Simulation summary

crystal, symmetry, case, functional, remark, result
rutile SnO2, P42/mnm, "F on O's site next to N on O's site, charge +1, spin 1/2, about C2v symmetry, nucleus: Sn with 5 O at 2.03 to 2.07 Å and 1 N at 2.15 Å, 2.15 Å from the atom with the most spin", r²SCAN on HSE06 geometries, -, ∫(ρ↑ − ρ↓) dV over the atom's Voronoi cell -0.006 electrons
monoclinic HfO2, P21/c, "Ba on Hf's site next to Ti on Hf's site, charge -3, spin 1/2, about C1 symmetry, nucleus: Hf with 7 O at 2.06 to 2.21 Å, 3.2 Å from the atom with the most spin", PBEsol on HSE06 geometries, -, ∫(ρ↑ − ρ↓) dV over the atom's Voronoi cell 0.002 electrons
wurtzite AlN, -, "Sc-Y pair (Sc_Al–Y_Al), charge -1, spin 1/2, about C1 symmetry, nucleus: Sc with 4 N at 2.04 to 2.11 Å, part of the defect and with the most spin", HSE06, -, ∫(ρ↑ − ρ↓) dV over the atom's Voronoi cell 0.342 electrons; s-projected spin magnetization within the atom's PAW sphere 0.009 electrons; PAW-sphere p spin population of the atom 0.032 electrons; d-projected spin magnetization within the atom's PAW sphere 0.218 electrons
monoclinic ZrO2, P21/c, "Sr on Zr's site next to a vacancy of O, charge -1, spin 1/2, on the O site with 3 Zr at a mean 2.09 Å, about C1 symmetry, nucleus: Zr with 7 O at 2.04 to 2.29 Å, 3.53 Å from the atom with the most spin", DD-PBE0 on HSE06 geometries, -, ∫(ρ↑ − ρ↓) dV over the atom's Voronoi cell 0.006 electrons
cubic GaP, -, "Ga-site Ta (Ta_Ga), charge 0, spin 1, about Td symmetry, nucleus: Ta with 4 P at 2.42 to 2.43 Å, part of the defect and with the most spin", r²SCAN on HSE06 geometries, -, ∫(ρ↑ − ρ↓) dV over the atom's Voronoi cell 1.321 electrons
zinc-blende GaAs, F-43m, "Ga on As's site next to Zn on Ga's site, charge 0, spin 1/2, about Cs symmetry, nucleus: As with 4 Ga at 2.45 to 2.46 Å, 8.03 Å from the atom with the most spin, mean of 2 alike", PBEsol on HSE06 geometries, probably depends on the cell's size, ∫(ρ↑ − ρ↓) dV over the atom's Voronoi cell 0.022 electrons
4H-SiC, P63mc, "Sc-C pair (Sc_Si–C_i), 4H polytype, charge -2, spin 1/2, on the quasi-cubic site of Si, about Cs symmetry, nucleus: Sc with 5 C at 2.09 to 2.17 Å, part of the defect, 2.09 Å from the atom with the most spin", PBEsol on HSE06 geometries, -, ∫(ρ↑ − ρ↓) dV over the atom's Voronoi cell 0.111 electrons
HfSiO4, I41/amd, "Ti-vacancy pair (Ti_Hf–V_O), charge -2, spin 1, about Cs symmetry, nucleus: Si with 4 O at 1.58 to 1.65 Å, 3.16 Å from the atom with the most spin", PBEsol on HSE06 geometries, -, ∫(ρ↑ − ρ↓) dV over the atom's Voronoi cell 0.005 electrons